[r2SCAN+rVV10] amorphous Al₂O₃ with 7.2 OH groups/nm², N atom (in C12H31MoN4; bonded to C and Mo; one of 2 alike) of reacted Mo(NtBu)2(NMe2)2 (turned into C12H31MoN4 (with H from the slab, on O)), adsorbed at an areal density of 0.45/nm² (remark: one small patch, and a learned potential made the glass; the surface is metastable, as it has a lower form; other products may be lower): nitrogen–carbon bond length = 1.44 Å, nitrogen–molybdenum bond length = 1.75 Å, height along the surface normal, measured from the adsorbate-free slab's topmost heavy atom = 2.3 Å
[r2SCAN on r2SCAN+rVV10 geometries] hydroxylated m-HfO₂(1̄11) with 2.3 terminal OH, 2.3 bridging OH and 2.3 H₂O per nm², C atom (bonded to H, O and 2 C) of intact adsorbed iPrOH, adsorbed at an areal density of 0.76/nm²: atoms-in-molecules (AIM) charge on C in the ground state = 0.46 e, q_Bader(C) with the core hole (hole charge included) = -0.60 e, core-hole-induced increase in the adsorbate's Bader electron count (overestimates CT) = 0.13
[scalar-relativistic LDA] an isolated pair of neutral Lu and Ta atoms, lowest electronic state found, spin-unrestricted (remark: unlike r2SCAN's): net number of unpaired electrons at 0.45 Å = 2, net number of unpaired electrons at 1.4 Å = 2, net number of unpaired electrons at 1.5 Å = 2, net number of unpaired electrons at 1.6 Å = 2, net number of unpaired electrons at 1.8 Å = 2
[DFT-r2SCAN] B diffusion along the Σ7 (321)[-111] symmetric tilt grain boundary in fcc Rh (remark: this method missed its lab check): sum of migration energy along [1̄11] and any defect formation energy = 1.10 eV, sum of migration energy along [14̄5] and any defect formation energy = 1.69 eV, change in diffusion activation energy from bulk to boundary (direction of lowest activation energy) = -1.07 eV, difference between grain-boundary and bulk activation energies plus segregation energy (lowest-barrier direction) = -2.13 eV
[r2SCAN+rVV10] Ru(101̄0) with 1.1 F/nm² on the terrace, etch step *RuO3 + *F → RuO3F(g) (the Ru is an adatom, and takes F from the terrace), surface area of 0.92 nm² per cell (remark: not checked against measurements; its electronic state is in doubt; r2SCAN+rVV10's magnetism here may be an artefact; the initial surface has a lower form; the open-shell product is less sure): net reaction energy after product desorption = 7.58 eV
[PBEsol ΔSCF on HSE06 geometries] amorphous Al2O3 on amorphous InGaZn4O7, O atom (bonded to 1 Al at 1.77 Å and 2 Zn at 1.88 to 2.02 Å; 2.8 Å from the defect's centre; 0.4 Å into the amorphous Al2O3 from the interface) at an O vacancy (charge 0; 0.1 Å into the amorphous Al2O3 from the interface) in a stack (remark: atoms' shifts narrowly missed their lab check; one small model of the interface; includes a wider rearrangement of the stack): ΔBE(O 1s) vs. the interior mean of defect-free amorphous Al₂O₃ = -0.97 eV, O 1s ΔBE (initial-state part, ref. mean BE inside a-Al₂O₃ without the defect) = -0.10 eV, final-state contribution to the O 1s core-level shift relative to the mean line inside defect-free amorphous Al₂O₃ = -0.87 eV
[r2SCAN+rVV10] H/4H-SiC(0001) at a coverage of one H on every surface Si site, etch step (*C)3Si• + XeF2(g) → (*C)3SiF + XeF(g) (the dangling bond taking F from XeF2), simulation cell of 0.98 nm² (remark: on the hexagonally stacked one of this polytype's two terraces): zero-point energy correction to the reaction energy from separated reactants to separated products = 0.01 eV
[PBE0-D3(BJ) on r2SCAN+rVV10 geometries] OSG (SiCOH) with one methyl group per Si atom (modeled as Si₂₂C₂₂O₃₃H₆₆), reaction Si-CH3 + CH3OH → Si-OCH3 + CH4 of one molecule with one Si-CH3 bond, scission of one 1.84 Å bond chosen for its low-lying transition state, with 3 O and 1 C around the attacked silicon and 3 H and 1 Si around the leaving carbon, whose other bonds lie 111°, 111° and 112° from it (remark: the glass is a bond-switching model): computed zone-centre energy gap of the cell prior to the molecule's arrival = 7.60 eV, computed supercell band gap at Γ with the unreacted molecule nearby = 7.66 eV, computed electronic gap of the cell at k = 0 in the transition state (TS) = 7.31 eV, computed band gap Eg of the simulation cell (Γ point, product) = 7.67 eV